CaThI6 [C2/m], sheet, 2 layers | rVV10 | CBM depth below vacuum: 3.83 eV
Hf2Te, thin (100)-oriented layer, thickness ≈ 8 Å | DFT-PBEsol | work function: 4.05 eV
Ir6Zn5Ge [Cmmm, No. 65], neutral V_{Zn} (site 3 of 3), 36-site supercell | DFT-r2SCAN | DOS within ~0.4 eV of E_F: 0.584 states/eV per atom
Au [Im-3m], (311) surface, 3.4 Å film | DFT-PBEsol | work function: 5.26 eV; vs lab value: Au (phase not stated): work function 5.1 eV (clean surface in vacuum)
A15 Mo3Si, In_{Si}, 1 out of 8 | SCAN+rVV10 | DOS within ~0.4 eV of E_F: 0.466 states/eV per atom
wolframite-type ScTaO4 [P2/c, No. 13], Br_{O} (next to 2 Sc and 1 Ta), 1 out of 16 | r²SCAN+D3(BJ) | cell spin magnetic moment: 1 Bohr magnetons
CaIn2Ge2 (11-20) surface [P-3m1, No. 164], 6.6 Å thick film | r²SCAN+D3(BJ)-ATM | work function: 4.34 eV
YAlGeO5 [Pbam, No. 55], In_{Al}, 1 out of 4 | DFT-HSE06 | calculated largest energy gap near the Fermi level: 5.204 eV | calculated gap between the highest occupied and lowest unoccupied levels: 5.204 eV